DFT results

Formula  System  Theory  Remark  Result
hydroxylated α-cristobalite SiO2(101) surface with a single-silanol density of 4.9 OH/nm²  etch step (*CH2)2(*O)SiF + H(g) → (*CH2)(*O)SiF• + *CH3 (H• breaking the Si-C back bond, from the C side; CH2 in place of two of the site's O neighbours), 1.63 nm² cell  transition-state theory on HSE06-D3(BJ)//r2SCAN+rVV10  this method missed its lab check on barriers; semilocal DFT tends to lower or remove radicals' barriers  log10 of the pseudo-first-order rate constant in s⁻¹ per free site, from the gas at 1 Torr and 25 °C -17.3; log10 of the pseudo-first-order rate constant in s⁻¹ per free site, from the gas at 1 Torr and 250 °C -7.7; log10 of the pseudo-first-order rate constant in s⁻¹ per free site, from the gas at 1 Torr and 600 °C -2.6
Si(111), with one H on each top Si atom  etch step (*Si)SiBr3 + Br2(g) → *SiBr + SiBr4(g) (Br2 breaking the last Si-Si back bond), 1.15 nm² cell  transition-state theory on RPBE//r2SCAN+rVV10  r2SCAN+rVV10 missed its lab check on barriers; a lower path may exist  log10 of the pseudo-first-order rate constant in s⁻¹ per free site, from the gas at 1 Torr and 25 °C -24.9; log10 of the pseudo-first-order rate constant in s⁻¹ per free site, from the gas at 1 Torr and 250 °C -13.4; log10 of the pseudo-first-order rate constant in s⁻¹ per free site, from the gas at 1 Torr and 600 °C -7.1
clean Ge(001)-2x1, Si top layer  reaction GeH4(g) → GeH3* + H* (dissociative adsorption) at the two atoms of one dimer (bare Si and bare Si), 2.56 nm² cell  transition-state theory on rev-vdW-DF2//r2SCAN+rVV10  r2SCAN+rVV10 missed its lab check on barriers  lg(r/s⁻¹) per free surface site, gas → TS, 1 Torr, 300 °C 2.6; lg(r/s⁻¹) per free surface site, gas → TS, 1 Torr, 400 °C 2.6; lg(r/s⁻¹) per free surface site, gas → TS, 1 Torr, 500 °C 2.7; log₁₀ of the first-order rate constant for reaction from the adsorbed state, in s⁻¹, at 300 °C 9.2; log₁₀ of the first-order rate constant for reaction from the adsorbed state, in s⁻¹, at 400 °C 9.7; log₁₀ of the first-order rate constant for reaction from the adsorbed state, in s⁻¹, at 500 °C 10.0